{"formula": "wurtzite gallium nitride", "case": "Mg atom occupying a Ga lattice site paired with a Mn atom occupying a Ga lattice site, charge 0, spin 3/2, about Cs symmetry, nucleus: Mn with 4 N at 1.81 to 1.94 Å, part of the defect and with the most spin", "xc": "PBEsol on HSE06 geometries", "remark": "not checked against measurements", "⁵⁵Mn quadrupole coupling constant CQ [MHz]": 66.4}